DFT results

Formula & Symmetry & Theory & Cohesive energy E_coh from diffusion quantum Monte Carlo [eV/atom] \\
\hline
Na2B12H12 & P21/c & diffusion Monte Carlo on cohesion (with LDA's fixed nodes) & 4.307 \\
Ba2PBr & R-3m & diffusion Monte Carlo on cohesion (with LDA's fixed nodes) & 3.99 \\
ilmenite-type LiAsO3 & R-3 & diffusion Monte Carlo on cohesion (with LDA's fixed nodes) & 4.37 \\
Li2CaSiO4 & I-42m & diffusion Monte Carlo on cohesion (with LDA's fixed nodes) & 5.58 \\
SbSe2 & C2/m & diffusion Monte Carlo on cohesion (with LDA's fixed nodes) & 2.76 \\
BaSi4O9 & P-6c2 & diffusion Monte Carlo on cohesion (with LDA's fixed nodes) & 6.36 \\
AlAsO4 & I-4 & diffusion Monte Carlo on cohesion (with LDA's fixed nodes) & 5.22 \\
Al2SiTe & I-42d & diffusion Monte Carlo on cohesion (with LDA's fixed nodes) & 3.735 \\